At the r²SCAN level, orthorhombic Ti₅Ir₆Zn in Immm shows a Bader volume averaged over Ti sites of 8.8 Å³, a Bader volume averaged over Ir sites of 20.2 Å³ and a Bader volume averaged over Zn sites of 10.5 Å³.
According to r²SCAN+rVV10, rhombohedral La₂Ge₂Te in R3̄m has a Bader volume averaged over La sites of 23.9 Å³, a Bader volume averaged over Ge sites of 24.6 Å³ and a Bader volume averaged over Te sites of 42.4 Å³.
According to r²SCAN, Mn3Pd12Te in P4/mmm has a Bader volume averaged over Mn sites of 10.9 Å³, a Bader volume averaged over Pd sites of 16.1 Å³ and a Bader volume averaged over Te sites of 18.6 Å³.
According to r²SCAN+rVV10, monoclinic SrTa₂S₆ in C2/m has a Bader volume averaged over Sr sites of 19.6 Å³, a Bader volume averaged over Ta sites of 12.5 Å³ and a Bader volume averaged over S sites of 30.5 Å³.
According to r²SCAN+rVV10, monoclinic CsPaTe₂Cl in P2₁/m has a Bader volume averaged over Cs sites of 39.7 Å³, a Bader volume averaged over Pa sites of 23.0 Å³, a Bader volume averaged over Te sites of 49.4 Å³ and a Bader volume averaged over Cl sites of 33.5 Å³.
At the r²SCAN level, K2(PF6)F2 in C2/m shows a Bader volume averaged over K sites of 19.4 Å³, a Bader volume averaged over P sites of 2.1 Å³ and a Bader volume averaged over F sites of 15.7 Å³.
At the r²SCAN level, Ag2BeGeS4 in I-4 shows a Bader volume averaged over Ag sites of 20.9 Å³, a Bader volume averaged over Be sites of 2.0 Å³, a Bader volume averaged over Ge sites of 12.8 Å³ and a Bader volume averaged over S sites of 25.3 Å³.
According to r²SCAN, rhombohedral Ca₄Th₃UN₈ in R3̄m has a Bader volume averaged over Ca sites of 12.9 Å³, a Bader volume averaged over Th sites of 19.1 Å³, a Bader volume averaged over U sites of 17.1 Å³ and a Bader volume averaged over N sites of 16.9 Å³.
According to r²SCAN, orthorhombic Hf₄ZnGa₃ in Pmm2 has a Bader volume averaged over Hf sites of 16.2 Å³, a Bader volume averaged over Zn sites of 19.7 Å³ and a Bader volume averaged over Ga sites of 21.0 Å³.
According to r²SCAN+rVV10, trigonal NiVTe in P3̄m1 has a Bader volume averaged over Ni sites of 13.4 Å³, a Bader volume averaged over V sites of 10.7 Å³ and a Bader volume averaged over Te sites of 31.6 Å³.
At the r²SCAN level, monoclinic ZrTi₂Pd₄P₄ in Pm shows a Bader volume averaged over Zr sites of 12.9 Å³, a Bader volume averaged over Ti sites of 10.1 Å³, a Bader volume averaged over Pd sites of 17.0 Å³ and a Bader volume averaged over P sites of 18.2 Å³.
At the r²SCAN level, orthorhombic Ca₂NiRhSn₄ in Amm2 shows a Bader volume averaged over Ca sites of 14.2 Å³, a Bader volume averaged over Ni sites of 17.6 Å³, a Bader volume averaged over Rh sites of 23.0 Å³ and a Bader volume averaged over Sn sites of 26.6 Å³.